1. amorphous SiO₂ surface at a coverage of 4.1 OH per nm², adsorbed product of the step O-H* + O-Hf(MeCp)2(OMe)* → (O)2Hf(MeCp)2* + MeOH (earlier: Hf(MeCp)2Me(OMe) binds at O-H and loses Me as CH4), coverage 0.69 × 10¹⁴ cm⁻²: r²SCAN on r²SCAN+rVV10 geometries (remark: one small patch, and a learned potential made the glass; the surface is metastable, as it has a lower form; the product may have lower forms) adsorbate-induced vacuum level shift relative to the adsorbate-free surface -0.78 eV
2. clean Si(100)-p(2×2) surface with asymmetric dimers, intact adsorbed AlEt3, coverage 0.85 × 10¹⁴ cm⁻²: r²SCAN on r²SCAN+rVV10 geometries (remark: at best metastable, as a reacted form is lower) adsorbate-induced vacuum level shift relative to the adsorbate-free surface -0.22 eV